Computed values

We ran a collision-limit estimate on ωB97M(2)//PBE0-D3(BJ) on the gas-phase reaction Se(CF3)Cl → SeCl + CF3 (remark: not checked against measurements) and found that its log10 of an upper bound on the high-pressure rate constant in s⁻¹ at 200 °C is -9.4, its log10 of an upper bound on the high-pressure rate constant in s⁻¹ at 300 °C is -4.6 and its log10 of an upper bound on the high-pressure rate constant in s⁻¹ at 400 °C is -1.3.
When the gas-phase reaction TiH2 → TiH + H is calculated with a collision-limit estimate on ωB97M(2)//PBE0-D3(BJ) (remark: not checked against measurements), the log10 of an upper bound on the high-pressure rate constant in s⁻¹ at 200 °C is -13.4, the log10 of an upper bound on the high-pressure rate constant in s⁻¹ at 300 °C is -8.3 and the log10 of an upper bound on the high-pressure rate constant in s⁻¹ at 400 °C is -4.7.
We ran a collision-limit estimate on PBE0-D3(BJ) on the gas-phase reaction Zr(vinyl)(NMe2)3 → Zr(NMe2)3 + vinyl (remark: not checked against measurements) and found that its log10 of an upper bound on the high-pressure rate constant in s⁻¹ at 200 °C is -18.2, its log10 of an upper bound on the high-pressure rate constant in s⁻¹ at 300 °C is -11.8 and its log10 of an upper bound on the high-pressure rate constant in s⁻¹ at 400 °C is -7.2.
When the gas-phase reaction TeHI → TeH + I is calculated with a collision-limit estimate on ωB97M(2)//PBE0-D3(BJ) (remark: not checked against measurements; spin-orbit coupling is treated only roughly), the log10 of an upper bound on the high-pressure rate constant in s⁻¹ at 200 °C is -2.3, the log10 of an upper bound on the high-pressure rate constant in s⁻¹ at 300 °C is 0.7 and the log10 of an upper bound on the high-pressure rate constant in s⁻¹ at 400 °C is 2.8.
When the gas-phase reaction AlMe2(OAc) → AlMe2 + OAc is calculated with a collision-limit estimate on r2SCAN-D4//PBE0-D3(BJ) (remark: not checked against measurements), the log10 of an upper bound on the high-pressure rate constant in s⁻¹ at 200 °C is -40.4, the log10 of an upper bound on the high-pressure rate constant in s⁻¹ at 300 °C is -30.0 and the log10 of an upper bound on the high-pressure rate constant in s⁻¹ at 400 °C is -22.6.
We ran a collision-limit estimate on CCSD(T)//PBE0-D3(BJ) on the gas-phase reaction AsMe2Ph → AsMe2 + Ph (remark: not checked against measurements) and found that its log10 of an upper bound on the high-pressure rate constant in s⁻¹ at 200 °C is -15.7, its log10 of an upper bound on the high-pressure rate constant in s⁻¹ at 300 °C is -9.6 and its log10 of an upper bound on the high-pressure rate constant in s⁻¹ at 400 °C is -5.3.
We ran a collision-limit estimate on r2SCAN-D4//PBE0-D3(BJ) on the gas-phase reaction HfCl(OiPr)3 → HfCl(OiPr)2 + OiPr (remark: not checked against measurements) and found that its log10 of an upper bound on the high-pressure rate constant in s⁻¹ at 200 °C is -33.3, its log10 of an upper bound on the high-pressure rate constant in s⁻¹ at 300 °C is -23.9 and its log10 of an upper bound on the high-pressure rate constant in s⁻¹ at 400 °C is -17.4.
When the gas-phase reaction HfCl3(OSiMe3) → HfCl3 + OSiMe3 is calculated with a collision-limit estimate on ωB97M-V//PBE0-D3(BJ) (remark: not checked against measurements), the log10 of an upper bound on the high-pressure rate constant in s⁻¹ at 200 °C is -45.4, the log10 of an upper bound on the high-pressure rate constant in s⁻¹ at 300 °C is -34.1 and the log10 of an upper bound on the high-pressure rate constant in s⁻¹ at 400 °C is -26.2.